{"formula": "amorphous Si3N4 with 4.3 NH2 and 4.3 NH per 100 Å² of surface", "case": "reaction [C5H7O2]* + Ru(tmm)(CO)3 → [C5H7O2]Ru(tmm)(CO)2* + CO (Ru(tmm)(CO)3 = tricarbonyl(trimethylenemethane)ruthenium) at a full inhibitor layer of acetylacetone (enol) (bound by Hacac + NH2* → C5H7O2* + NH3; 3.4 per nm²), A = 1.16 nm² per cell", "xc": "optB88-vdW//r2SCAN+rVV10", "remark": "not checked against measurements; its edge-sharing tetrahedra may be unusually reactive; one patch of a glass that a learned potential made; the slab has a lower form", "ΔEr for forming the adsorbed products from the non-interacting reactants [eV]": 0.45, "energy of the separated products relative to the separated reactants [eV]": 0.64}
{"formula": "IGZO", "sg": "P2/m, No. 10", "case": "Se at the O position, Ga and Zn ordered in rows, charge +1, spin 1/2, on the O site with 2 Ga and 2 Zn at a mean 2.03 Å, about Cs symmetry, nucleus: Zn with 4 O at 1.90 to 2.03 Å and 1 Se at 2.51 Å, 2.51 Å from the atom with the most spin", "xc": "hybrid DFT (HSE06)", "remark": "this charge is never the stable one; the isotropic part lacks core polarization", "isotropic hyperfine coupling constant of ⁶⁷Zn [MHz]": -23.9, "⁶⁷Zn anisotropic hyperfine constant b (A∥ = a + 2b) [MHz]": 5.32}